Within r2SCAN meta-GGA, NTe (space group Cmcm) (initial space group Cmcm) is found to have a DOS near EF (about ±0.4 eV) of 0.213 states/eV per atom.
Within TASK, HfTeSe4 (space group P2/m) is found to have a directionally averaged hole effective mass (harmonic mean) of 0.341 m0.
Within DFT (PBEsol), ordered In0.75Ga0.25N (space group R-3m) (pressurized to 2.5 GPa) is found to have an atomic volume of 12 Å³ per atom.
Within GFN1-xTB (tight binding), tetradymite-type Bi2Te2Se (space group R-3m) (+1.5% axial strain in the [1-100] direction) is found to have an atomic volume of 29 Å³ per atom.